Ga in place of one Ni atom 4.2 Å below the Al/Ni-terminated NiAl(110) surface by r2SCAN+rVV10 on rescaled rev-vdW-DF2 geometries (remark: the same calculation in rev-vdW-DF2 missed its lab check on pure metals) => substitution energy of Ga for Ni (Ga referenced to gas-phase GaH$_{3}$ minus 3/2 H$_{2}$, Ni to ferromagnetic bulk Ni) 0.36 eV
Si_Cu at the metastable Σ5 (310)[001] STGB in θ-CuAl$_{2}$, one Cu atom replaced by solute per 0.91 nm² of GB, 2.7 Å from the boundary plane by r2SCAN (remark: not checked against measurements) => solute binding energy relative to a substitutional site in bulk CuAl$_{2}$, negative if bound 0.07 eV